diamond cubic Si, interstitial tantalum (Ta_i), charge +1, spin 1, about C3v symmetry, nucleus: Si with 4 Si at 2.35 to 2.44 Å and 1 Ta at 2.75 Å, 2.75 Å from the atom with the most spin, mean of 3 alike | DD-PBE0 on HSE06 geometries (remark: the ground state is unsure; sensitive to the k-mesh) | Voronoi spin population of the atom: 0.120 electrons
In-Ga-Zn oxide (amorphous, 2:2:1 metal atomic ratio), In atom (bonded to 6 O; 3.36 Å from the defect) at interstitial H (charge -1; as H on metal; nearest metals Zn at 1.8 Å, In at 1.8 Å, Ga at 2.5 Å, Ga at 3.1 Å and In at 3.2 Å) | DFT-r2SCAN (remark: such values missed their lab check, which had only other elements; a learned potential made the glass; usually not the lowest form at this charge) | ¹¹⁵In NQCC (C_Q): 129 MHz | EFG asymmetry parameter η: 0.88
m-HfO2, carbon-on-oxygen substitution (C_O), 3-fold Hf-coordinated O site, mean distance 2.08 Å, total magnetic moment 0 μB for q = +6 and 1 μB for q = +5 | DFT-HSE06 (remark: it has rearranged away from the named sites; one charge is never the lowest (negative U); an unsure charge correction; such energies were too low in their lab check) | Eem for electron capture at q = +6 (vertical, if radiative): 1.31 eV | vertical absorption energy for exciting an electron from the defect at charge +5 to the conduction band: 5.14 eV
a single Cu adatom on Cu(100) with Zn in a quarter of its top layer | RPBE (remark: the same calculation in r2SCAN+rVV10 missed its lab check on metal adatoms; the added element's arrangement is assumed) | adatom binding energy relative to the free atom (negative = bound): -2.442 eV